Relaxed structures from a DFT study of a free-standing (101) film of 8 cation layers cut from polar orthorhombic (Pca21) HfO2; polar axis c, with 2 × (OH⁻ added on the positive face and H⁺ added on the negative face) per 36 Å² cell

They can include metastable forms, forms that only their symmetry keeps from distorting, and reference structures, such as a clean host or a free molecule. Many lattices were held, and may come from another functional. Learned potentials proposed many of the starting structures, and made any amorphous part.

A film (4 H, 16 Hf and 34 O atoms), relaxed in r2SCAN+rVV10:
54
Lattice="5.0147 0 0 0 7.2581 0 0 0 30.6" pbc="T T F"
H 1.199 3.989 7.009
O 0.815 3.976 7.881
H 3.981 1.562 8.91
O 4.456 1.22 9.671
O 2.112 2.188 9.848
Hf 1.183 4.013 9.803
O 2.073 5.87 9.833
Hf 1.194 0.385 10.324
O 4.354 4.076 10.518
Hf 3.512 2.316 11.53
O 2.683 0.361 11.709
O 2.117 3.944 11.727
O 0.211 6.607 11.699
Hf 3.452 5.629 11.765
O 0.393 1.89 12.1
O 4.388 4.527 13.229
Hf 1.21 0.481 13.487
O 2.702 2.085 13.46
O 2.178 5.773 13.465
Hf 1.236 3.807 13.684
O 4.428 0.041 14.232
O 0.47 2.287 14.778
Hf 3.622 5.643 15.101
O 2.706 3.73 15.294
O 2.179 0.141 15.37
Hf 3.637 1.77 15.406
O 0.493 5.001 15.509
O 4.538 0.609 16.897
Hf 1.414 3.884 17.005
O 2.288 1.907 17.144
O 2.862 5.522 17.073
Hf 1.409 0 17.316
O 4.562 3.228 17.38
O 0.591 5.58 18.223
Hf 3.833 1.882 18.678
O 2.362 3.597 18.933
Hf 3.788 5.209 18.965
O 2.856 7.139 19
O 0.617 1.064 19.179
O 4.711 3.599 20.016
Hf 1.528 7.238 20.64
O 2.902 1.736 20.688
Hf 1.471 3.371 20.821
O 2.436 5.246 20.791
O 4.771 6.231 20.828
O 0.613 1.674 21.822
Hf 3.792 5.423 22.353
Hf 3.787 1.524 22.469
O 2.511 7.123 22.525
O 0.674 4.467 22.609
O 3.165 3.403 22.824
H 0.936 3.965 23.386
H 0.623 7.004 23.591
O 4.667 7.022 23.575
